{"compound": "FePd₂Pt₂ intermetallic", "space_group": "#139", "method": "DFT-r2SCAN", "atomic volume [Å^3/atom]": 14.6}